Simulation summary

r2SCAN gives W6Mo2ReGa [P4/nmm] a net moment of 0.0 μB/atom.